[r2SCAN ΔSCF on r2SCAN+rVV10 geometries] clean (110) surface of tungsten, surface W atom (bonded to 10 W, and to C of the adsorbate; level with the adsorbate-free surface's top heavy atom; one of 2 alike) beside the adsorbed product of the step Me* → CH2* + H* (earlier: Me is adsorbed alone), coverage 0.88 per nm² (remark: its lab check passed, but had no case like this; the product may have lower forms): W 4f7/2 binding energy (referenced to the Fermi level, calibrated to one measured line) = 31.26 eV, W 4f7/2 binding energy shift relative to the substrate peak = -0.13 eV, W 4f7/2 initial-state shift vs. the substrate line = 0.04 eV, W 4f7/2 final-state shift vs. the substrate line = -0.17 eV